DFT results

Calculations on Sn/Ru(0001) (single adatom, B step, triangular microfacet) with transition-state theory on PBEsol (remark: the same calculation in r2SCAN+rVV10 missed its lab check on barriers; the prefactor is assumed, and may be tenfold off) yield a per-path rate constant for interlayer exchange down the step at 25 °C of 0.0031 s⁻¹, a per-path rate constant for interlayer exchange down the step at 100 °C of 2.8 s⁻¹, a per-path rate constant for interlayer exchange down the step at 250 °C of 6300 s⁻¹ and a per-path rate constant for interlayer exchange down the step at 400 °C of 460000 s⁻¹.
With HISS + one-dimensional multiphonon theory with HSE06 coupling, we obtain for a defect pair of substitutional silicon on the hafnium site and substitutional tungsten on the hafnium site (SiHf–WHf) in m-HfO2 (M_tot = 1 μ_B at q = -1, M_tot = 2 μ_B at q = -2, metastable state at q = -2) (remark: may be a broken-symmetry spin state; such values missed their lab check badly, and real capture can be far faster) an electron-capture cross section of the -1 charge state at room temperature, direct multiphonon process of 5.2e-17 cm².
Calculations on V_Si near the interface of HfO2 over SiO2 on Si0.75Ge0.25(001) biaxially strained to Si (Si0.75Ge0.25 side of interface 4 (lower (001) face, against SiO2), 3.1 Å deep, coordinated by 2 Ge + 2 Si) with HISS (remark: one site in one model; a nearby site is lower; a lower state of another sort isn't counted; not converged with the cell's size; the same calculation in HSE06 missed its lab check) yield a U_eff (q = 0) of 0.29 eV and a U_eff (q = -1) of 0.52 eV.
With DFT-HSE06, we obtain for substitutional manganese on the indium site (MnIn) in zinc-blende InP (ground-state structure at each charge state q) a ΔE^f (q = -1, E_F = E_v, hydrostatic, ΔV/V_0 = -1.5%) of -40 meV, a ΔE^f (q = -1, E_F = E_v, hydrostatic, ΔV/V_0 = +1.5%) of 36 meV, a formation energy relative to the unstrained crystal at -2% biaxial strain in the (001) plane, most stable orientation, defect charge -1, Fermi energy at the valence band edge of -131 meV, a formation energy relative to the unstrained crystal at +2% biaxial strain in the (001) plane, most stable orientation, defect charge -1, Fermi energy at the valence band edge of -88 meV, a strain-induced shift in formation energy for the lowest-energy defect orientation, uniaxial stress along [110], -1% strain, q = -1, E_F = E_VBM of -64 meV and a strain-induced shift in formation energy for the lowest-energy defect orientation, uniaxial stress along [110], +1% strain, q = -1, E_F = E_VBM of -22 meV.
With r2SCAN+rVV10, we obtain for a surface Ga atom (bonded to 3 O, and to N of the adsorbate; 1.3 Å below the adsorbate-free surface's top heavy atom) beside the adsorbed product of the step O-Sn(NMe2)3* + H2O → O-Sn(NMe2)2(OH)* + HNMe2 (earlier: Sn(NMe2)4 binds at O-H and loses NMe2 as HNMe2) on amorphous InGaZnO4 with 6.9 OH per nm² (coverage 0.86 per nm²) (remark: one small patch, and a learned potential made the glass; the surface is metastable, as it has a lower form; the product may have lower forms) a distance from Ga to its nearest bonded O neighbour of 1.83 Å, a longest Ga–O bond length of 1.86 Å and an interatomic distance of the Ga-N bond (substrate to adsorbate) of 1.96 Å.
With r2SCAN on HSE06 geometries, we obtain for substitutional copper on the silicon site (CuSi) in zinc-blende SiC (3C polytype, charge 0, spin 3/2, about Td symmetry, nucleus: C with 4 Si at 1.88 to 1.89 Å, 4.76 Å from the atom with the most spin, mean of 12 alike) a Voronoi atomic spin population ρ of 0.037 electrons.
With rev-vdW-DF2, we obtain for the reaction CH3CHCH* → CH3CCH* + H* on Ni/Si-terminated NiSi(010) (axes b < a < c) a d_TS(C-H), breaking bond of 1.54 Å, an absolute value of the transition-state imaginary frequency, frozen slab of 1015 cm-1, a net adsorbate charge at the transition state from Bader analysis of -1.58 e and a zero-point energy contribution to the forward activation barrier of -0.15 eV.
With DFT-PBEsol, we obtain for rock-salt MgO with 2 Ga for Mg and 2 Li for Mg in 16 formula units (lowest arrangement found, stress-free, space group P4/mmm, pseudocubic axes a ≤ b ≤ c) (remark: the same calculation in PBEsol on the r2SCAN+rVV10 structure missed its lab check) a high-frequency dielectric constant along a of 3.38, an optical dielectric constant along the b axis of 3.35 and a clamped-ion dielectric constant in the c direction of 3.35.